| Compound | Case | Functional | Remark | Zn 2p3/2 BE (vs. E_vac of the adsorbate-free surface, one-point calibration to experiment) [eV] |
|---|---|---|---|---|
| (0001)-oriented wurtzite-phase ZnO, surface-hydroxylated to 5.6 bridging OH groups/nm² | surface Zn atom (bonded to 3 O, and to Cl of the adsorbate; 1.3 Å below the adsorbate-free surface's top heavy atom) beside reacted Si2Cl6 (split into Cl5Si2 (on O) and Cl (on Zn)), surface coverage 0.92 nm⁻² | HSE06 ΔSCF on r2SCAN+rVV10 geometries | its lab check passed, but had no case like this; the slab has an unscreened polarization field; the slab's own field lowers the top's lines by roughly 0.2 eV against the substrate's; its calibration, in a metal, may not carry over; other products may be lower | 1024.45 |